First-principles data

Calculations on Sb1 Sc2 Sn1 (R-3m) with SevenNet-0 (machine-learned potential) (remark: doubtful: it relaxed to a cell whose proportions differ from the given one's by over 8%; without LO-TO splitting) yield a highest phonon wavenumber at q = 0 (without LO–TO splitting) of 208 cm-1.

With PBEsol, we obtain for Ge1 Mo1 N4 Na2 (I-4) (-1.6% uniaxial strain parallel to [001]) (remark: without LO-TO splitting) a highest phonon wavenumber at q = 0 (without LO–TO splitting) of 960 cm-1.

With r2SCAN, we obtain for Bi2 Mg1 O6 (P42/mnm) (+3% [001] uniaxial strain, lateral dimensions fixed) (remark: without LO-TO splitting) a highest phonon wavenumber at q = 0 (without LO–TO splitting) of 641 cm-1.

Calculations on Be1 S1 (P-3m1) (-3% (0001) biaxial strain) with HSE06+D3 (remark: without LO-TO splitting) yield a highest phonon wavenumber at q = 0 (without LO–TO splitting) of 671 cm-1.

With EAM (force field), we obtain for Al1 Cu1 Ni1 Ti1 (P63mc) (remark: without LO-TO splitting) a highest phonon wavenumber at q = 0 (without LO–TO splitting) of 298 cm-1.

With PET-MAD-S 1.6 (machine-learned potential), we obtain for Cu1 Ga1 Mg4 (I422) (+3% (100) biaxial strain) (remark: without LO-TO splitting) a highest phonon wavenumber at q = 0 (without LO–TO splitting) of 268 cm-1.

Calculations on O6 Sr1 V2 (C2/m) (in the unit cell of BaV2O6) with PET-OMat-S (machine-learned potential) (remark: without LO-TO splitting) yield a highest phonon wavenumber at q = 0 (without LO–TO splitting) of 928 cm-1.

With r2SCAN, we obtain for Na2ZnSiS4 (I-4) (remark: without LO-TO splitting) a highest phonon wavenumber at q = 0 (without LO–TO splitting) of 517 cm-1.

With PBEsol, we obtain for Mg3Cd2ZnSe6 (P-4m2) (remark: without LO-TO splitting) a highest phonon wavenumber at q = 0 (without LO–TO splitting) of 322 cm-1.

Calculations on Be1 Cd2 Se5 Zn2 (Imm2) with r2SCAN (remark: without LO-TO splitting) yield a highest phonon wavenumber at q = 0 (without LO–TO splitting) of 483 cm-1.

Calculations on ordered In0.25Al0.75N (R3m) with r2SCAN (remark: without LO-TO splitting) yield a highest phonon wavenumber at q = 0 (without LO–TO splitting) of 845 cm-1.

With r2SCAN, we obtain for ThCr2Si2-type BaRh2As2 (remark: without LO-TO splitting) a highest phonon wavenumber at q = 0 (without LO–TO splitting) of 245 cm-1.